Q: What does DFT (r2SCAN) give for MgAu$_3$Zn$_3$ (space group R$\bar{3}$)?
A: The volume per atom is 17 Å³/atom.

Q: What does r²SCAN+U give for AcNiTcO$_6$ (space group P312)?
A: The electron density-of-states effective mass is 0.49 m_0, the electron effective density of states (Nc) at 300 K is 8.5e+18 cm⁻³, the separation between the lowest conduction band and the next one of the same spin is 0.53 eV, the separation between the spin-up and spin-down conduction band minima is 0.14 eV, the hole effective mass is 3.7 m_0 and the hole DOS effective mass is 3.4 m_0.

Task: estimate the DFT (r2SCAN) result for CaPtSi (space group Pnma).
Answer: unscreened free-electron (Drude) plasma energy 4.22 eV, smallest principal value of unscreened ħω_p 3.47 eV, lowest plasmon energy ħω_pl 15.54 eV, LSPR quality factor −ε′/ε″ (λ = 633 nm) 0.55, total solar absorptance of an opaque surface 42 % and fraction of daylight transmitted by a 10-nm-thick film 45 %

Task: estimate the r²SCAN+U result for Mn$_3$O$_5$ (space group P$\bar{1}$).
Answer: total magnetic moment per atom 1.4 μB/atom

Q: What does DFT (r2SCAN) give for LiBS$_2$O$_8$ (space group Pc)?
A: The shortest S–O distance is 1.43 angstrom, the shortest B–O distance is 1.46 angstrom and the shortest Li–O distance is 1.91 angstrom.

Task: estimate the DFT (r2SCAN) result for TaCoZn$_2$ (space group P4mm).
Answer: ε$_2$ at 3 eV excluding the intraband (Drude) term 16 and ε$_2$ at 5 eV excluding the intraband (Drude) term 12

Task: estimate the hybrid DFT (HSE06) result for AgNiF$_3$ (space group Cmcm).
Answer: calculated direct gap E$_g$^dir 3.97 eV

Q: What does r²SCAN+rVV10 give for Ba$_6$Ge$_2$NF (space group P2$_1$/c)?
A: The modulus of the nitrogen nuclear quadrupole coupling e²Qq/h is 0.096 MHz, the highest N NQR frequency is 0.082 MHz, the V$_{zz}$(F) is 0.184 ×10²¹ V/m² and the F quadrupolar asymmetry parameter η$_Q$ is 0.58.

Q: What does hybrid DFT (HSE06) give for CsMnPuS3 (space group Cmcm)?
A: The calculated direct gap E$_g$^dir is 2.35 eV.

Q: What does r²SCAN+U give for LaCrRuO$_6$ (space group P$\bar{1}$)?
A: The total magnetic moment per atom is 0.0 μB/atom.

Task: estimate the r²SCAN+rVV10 result for BiCuO2 (space group P21/m).
Answer: m$_h$* (∥ b) 1.0 m_0, effective mass of holes at 7° to the bc-plane normal 1.6 m_0 and valence-band hole effective mass at an angle of 7° to c 6.2 m_0

Q: What does DFT (r2SCAN) give for Mg$_3$Ag$_2$Zn$_4$ (space group C2/m)?
A: The average QTAIM charge of Mg is 1.52 e, the average QTAIM charge of Ag is -1.18 e and the average QTAIM charge of Zn is -0.55 e.